Calculated properties

According to LDA on r²SCAN+rVV10 geometries, a t-HfO2 (101) slab in vacuum (P42/nmc, 5 cation layers) (Miller indices referred to a 3.6 × 3.6 × 5.2 Å cell, 3 H2O adsorbed per 45 Å² surface cell on each side) (remark: not checked against measurements) has an energy of the crystal that it was cut from relative to the bulk monoclinic (P21/c) phase of 114.6 meV per cation.